Simulation summary

formula, case, method, remark, elastic constant C44 [GPa], elastic constant C55 [GPa], elastic constant C66 [GPa]
polar orthorhombic (Pca21) Hf0.5Zr0.5O2 with Be on 3.12% of the cation sites and compensating vacancies on 1.56% of the O sites, "(001) film at 0% biaxial strain, one quasi-random Zr16Hf15BeO63 cell, single domain, axis 1 the long one and 3 along the polarization as counted from fluorite", r²SCAN+rVV10, not checked against measurements, 87, 81, 117
"La,Gd-codoped polar orthorhombic (Pca2_1) ZrO2 with La on 6.25% and Gd on 6.25% of the cation sites and compensating vacancies on 3.12% of the O sites", "stress-free, one quasi-random Zr28La2Gd2O62 cell, single domain, axis 1 the long one and 3 along the polarization as counted from fluorite", hybrid DFT (HSE06), not checked against measurements; the polar phase is strongly distorted, 62, 54, 75
ferroelectric orthorhombic (Pca2_1) HfO2 with 1.56% uncompensated oxygen vacancies (per O site), "(001) film at 0% biaxial strain, Hf32O63 cell, single domain, axis 1 the long one and 3 along the polarization as counted from fluorite", DFT (LDA), not checked against measurements, 96, 102, 144
polar orthorhombic (Pca21) HfO2 with Er on 6.25% of the cation sites and compensating vacancies on 1.56% of the O sites, "(001) film at -2% biaxial strain, one quasi-random Hf30Er2O63 cell, single domain, axis 1 the long one and 3 along the polarization as counted from fluorite", r²SCAN+rVV10, not checked against measurements, 96, 97, 142